CoAgCu4 (space group P4mm), (110) face, 3.7 Å thick by DFT (r2SCAN) -> density of states within about 0.2 eV of the Fermi level 0.424 states/eV per atom, largest spin moment on one atom 2.072 μB
La4PoTe3 (space group Pm-3m) by rev-vdW-DF2 -> volume 35 Å³/atom